Calculated properties

Calculations on a Zn atom (with a share of the trapped electrons; neighbours O at 1.96, 2.00 and 2.09 Å; nearest metal Ga at 2.45 Å; 3.05 Å from the defect) at interstitial H (charge -1; as a hydroxyl; nearest metals Ga at 2.3 Å, Ga at 2.6 Å, Ga at 2.7 Å, Zn at 3.0 Å and Ga at 3.2 Å) in a-GaZnO (Ga:Zn = 5:1) with r²SCAN (remark: such values missed their lab check; a learned potential made the glass; metals trap two of the electrons; includes a lasting rearrangement of the glass) yield a zinc-67 quadrupolar coupling C_Q of 19.6 MHz and an electric-field-gradient (EFG) asymmetry η of 0.60. With r2SCAN on HSE06 geometries, we obtain for the Ru<sub>Ti</sub> defect in rutile (titania) (charge +3, spin 1/2, about Cs symmetry, nucleus: Ti with 6 O at 1.88 to 2.14 Å, 3.68 Å from the atom with the most spin, mean of 4 alike) (remark: not checked against measurements; the sign means little, as η is near 1) a C<sub>Q</sub>(⁴⁷Ti) of 24.0 MHz. With a mean-field microkinetic model on optB88-vdW//rev-vdW-DF2 (worse than guessing on published processes), we obtain for AB-type Cu-on-Cu(111) thermal ALD (A = Cu(acac)2, B = CH<sub>3</sub>CH<sub>2</sub>OH) (doses: 10 Pa for 2 s then 100 Pa for 10 s, with 5 s purges, acac: acetylacetonate) (remark: this model missed its lab check; the precursor already loosens a ligand as it lands; the model has no sink for the precursor's carbon, so any that stays limits growth; self-limited growth) a net Cu growth per cycle at 100 °C of 1.6 atoms/nm². Calculations on the Se<sub>Zn</sub> defect in zincblende zinc(II) selenide (space group F-43m, cubic) (charge +2, atom: Zn with 4 Se at 2.43 to 2.55 Å, 4.1 Å from the defect) with HSE06 ΔSCF on r2SCAN geometries (remark: such values missed their lab check, which had only other elements) yield a Zn 2p core-level shift relative to the perfect crystal of 0.74 eV. With r2SCAN+rVV10//rev-vdW-DF2, we obtain for the reaction Ru(hfac)2(CO)2* → Ru(hfac)2(CO)* + CO* on Ru(0001) precovered with 12.6 Si per nm² (1.59 nm² cell, hfac: hexafluoroacetylacetonate) (remark: the same calculation in rev-vdW-DF2 missed its lab check on clean surfaces' barriers; the layer has a lower arrangement that the search missed; the surface itself rearranges; the search may have missed a lower arrangement of the layer) an energy of the activated complex relative to the reactant in the gas phase of -0.44 eV. With HISS + transition-state theory with a kT/h prefactor, we obtain for the arsenic dangling bond with two Ga back-bond neighbors near the interface between Al<sub>2</sub>O<sub>3</sub> and As-terminated GaAs(001) (0.7 Å into the GaAs from interface 1, the upper As-terminated (001) face of GaAs against Al2O3, total charge +1, reaction: As-H → bare As + H in a nearby bond) (remark: one path at one site in one model; a route with other bond changes is lower; the bonds that change differ from those named; not checked against measurements) a log10 of the ZPE-corrected reverse rate constant in s⁻¹ at 125 °C of 3.5 and a log10 of the ZPE-corrected reverse rate constant in s⁻¹ at 400 °C of 7.5. Calculations on V_O near the interface of orthorhombic HfO<sub>2</sub> with its (100) face on amorphous SiO<sub>2</sub> (2-coordinated site (all Si) in amorphous SiO<sub>2</sub>, 4.4 Å away from interface 1) with TASK (remark: one site in one model; a metastable level in HSE06; the same calculation in HSE06 missed its lab check) yield an ε(+1/0) − E<sub>VBM</sub> (orthorhombic HfO<sub>2</sub>) of 3.79 eV. Calculations on the Sn<sub>C</sub>–O<sub>C</sub> pair in diamond (carbon) (charge -1, spin 1/2, about C1 symmetry, nucleus: C with 4 C at 1.52 to 1.55 Å, 2.3 Å from the atom with the most spin) with r2SCAN on HSE06 geometries yield a spin density integrated over the atom's Voronoi cell of 0.020 electrons.